{"compound": "rhombohedral KLuS2 (potassium lutetium sulfide)", "space_group": "R-3m", "method": "r2SCAN+rVV10", "formation enthalpy [eV per atom]": -2.17}
{"compound": "hexagonal SmNiZn", "space_group": "P-62m", "method": "PBE", "formation enthalpy [eV per atom]": -0.41}
{"compound": "rock-salt gadolinium monoantimonide", "method": "r²SCAN", "formation enthalpy [eV per atom]": -1.35, "experiment": "formation enthalpy = -65.5 kcal/mol (NaCl type)"}
{"compound": "orthorhombic NbCoB", "space_group": "Pnma", "method": "r²SCAN", "formation enthalpy [eV per atom]": -0.52}
{"compound": "monoclinic K2Mn2TeO6", "space_group": "C2/m", "method": "r2SCAN+U", "formation enthalpy [eV per atom]": -1.80}
{"compound": "K2Co3S4", "space_group": "Ibam", "method": "r²SCAN", "formation enthalpy [eV per atom]": -0.84}
{"compound": "NaAcRe2O6", "space_group": "Pmma", "method": "r²SCAN", "formation enthalpy [eV per atom]": -2.18}
{"compound": "orthorhombic Ba2Hf3O8", "space_group": "Cmmm", "method": "PBE", "formation enthalpy [eV per atom]": -3.31}